- Sc4La3GaO12 [P-1]: TM enthalpy of formation -3.18 eV/atom
- TaNbP2 [Pmm2, orthorhombic]: r2SCAN-L (remark: doubtful: it includes the strain energy of another functional's geometry) enthalpy of formation -0.98 eV/atom
- Ag3TaS3Se [R3m, rhombohedral]: rMS-RPBEl enthalpy of formation -0.43 eV/atom
- YAl2ScO6 [P1]: PBEsol enthalpy of formation -3.19 eV/atom